α-cristobalite SiO2(101) surface with 4.9 single silanol groups per nm², band of the C-C stretch of CH bonded to two C and Ru (mixed with the bend of CH bonded to two C and Ru; the lower in wavenumber of 2 such; 2 modes per cell) at the reacting site after the step O-H* + Ru(EtCp)(dmpd) → O-Ru(EtCp)* + Hdmpd (dmpd = 2,4-dimethylpentadienyl), in-plane cell area of 1.6 nm² by r²SCAN+rVV10 (remark: such values missed their lab check in r2SCAN+rVV10; the product may have lower forms) -> harmonic wavenumber of the band's lowest mode 1376 cm-1, harmonic wavenumber of the band's highest mode 1390 cm-1
(2×1) reconstruction of clean Si(001), band of the bend of SiH bonded to C and two Cl (2 modes per cell) at the reacting site after the step SiH2Cl2(g) → SiHCl2* + H* (at the two atoms of one dimer (bare Si and bare C)), in-plane cell area of 2.4 nm² by r²SCAN+rVV10 (remark: the product may have lower forms) -> harmonic wavenumber of the band's lowest mode 793 cm-1, harmonic wavenumber of the band's highest mode 826 cm-1, harmonic wavenumber (as seen by a field normal to the surface) 826 cm-1, harmonic wavenumber (as seen by a field parallel to the surface) 798 cm-1